Simulation summary

α-quartz SiO₂, N-As pair (N_{O}–As_{Si}), charge -1, spin 1/2, about C1 symmetry, nucleus: As with 1 N at 1.70 Å and 3 O at 1.80 to 1.95 Å, part of the defect and with the most spin
functional: DFT-HSE06
remark: this charge is never the stable one; the isotropic part lacks core polarization; in a test radical the isotropic part was over 25% off the all-electron value
principal ⁷⁵As hyperfine value (smallest in size): 3545 MHz
principal ⁷⁵As hyperfine value (middle in size): 3579 MHz
principal ⁷⁵As hyperfine value (largest in size): 3870 MHz

GaAs, vacancy-O pair (V_{Ga}–O_{As}), charge 0, spin 1, about Cs symmetry, nucleus: As with 4 Ga at 2.45 to 2.48 Å, 4.11 Å from the atom with the most spin, mean of 2 alike
functional: DFT-HSE06
remark: the isotropic part lacks core polarization; in a test radical the isotropic part was over 25% off the all-electron value
principal ⁷⁵As hyperfine value (smallest in size): -0.03 MHz
principal ⁷⁵As hyperfine value (middle in size): -0.60 MHz
principal ⁷⁵As hyperfine value (largest in size): 25.2 MHz